Simulation summary

W3VS7Te (space group P3m1), antimony replacing tungsten (site 1 of 3), 1 in 12 | HSE06+D3(BJ) (remark: doubtful: it includes the strain energy of another functional's geometry) | ΔE_sub: 5.8 eV
CaTi2O4 (space group Cmcm), cadmium replacing titanium, 1 in 12 | r2SCAN | ΔE_sub: 4.0 eV
Sc3NiGa3Ge2 (space group P31m), Pb substituting for Ge, 1 in 6 | LDA (remark: doubtful: it includes the strain energy of another functional's geometry) | ΔE_sub: 1.4 eV
ordered Cd0.125Hg0.5Zn0.375S (space group P3m1), aluminum replacing zinc (site 3 of 3), 1 in 9 | r²SCAN+SOC | ΔE_sub: 0.2 eV
chalcopyrite zinc germanium diarsenide, rhodium replacing zinc, 1 in 8 | r2SCAN (remark: doubtful) | ΔE_sub: 1.0 eV
Sn3Sb2Se6 (space group P-31m), aluminum replacing tin (site 2 of 2), 1 in 9 | vdW-DF-cx (remark: doubtful: it includes the strain energy of another functional's geometry) | ΔE_sub: 0.5 eV
Y3Ag4InS8 (space group C2/m), Hg substituting for Ag (site 1 of 3), 1 in 8 | PBEsol (remark: doubtful) | ΔE_sub: 0.5 eV
3R-gallium(II) selenide, tellurium replacing selenium (site 2 of 2), 1 in 14 | r²SCAN+D3(BJ) | ΔE_sub: 0.6 eV
PtV2Te6, arsenic replacing tellurium (next to 1 Pt and 2 V) in a sheet, 1 in 18 | r2SCAN | ΔE_sub: 0.7 eV
Ra2ScWO6 (space group Fm-3m), Nb substituting for W, 1 in 4 | PET-MAD-S 1.6 (machine-learned potential) | ΔE_sub: -2.8 eV
ordered Ti5Ge1.5Si1.5 (space group Amm2), antimony replacing silicon (site 2 of 2), 1 in 6 | PET-OMAD-S (machine-learned potential) | ΔE_sub: 0.9 eV
Zr3Se2Te4 (space group P-3m1), Bi substituting for Se, 1 in 8 | r²SCAN+D3(BJ) | ΔE_sub: 2.6 eV
InAl4BAs6 (space group P3m1), sulfur replacing arsenic (site 4 of 6), 1 in 24 | PET-OMat-S (machine-learned potential) | ΔE_sub: -0.2 eV
B20 PtAl, cobalt replacing aluminum, 1 in 16 | MACE-MPA-0 (machine-learned potential) | ΔE_sub: 2.1 eV
Ga2AlN3 (space group Cc), manganese replacing aluminum, 1 in 6 | PBEsol | ΔE_sub: 3.7 eV
IrCo2Cu2Al5 (space group C2/m), Si substituting for Al (next to 3 Al, 3 Co, 3 Cu and 2 Ir), 1 in 15 | LDA (remark: doubtful: it includes the strain energy of another functional's geometry) | ΔE_sub: -0.2 eV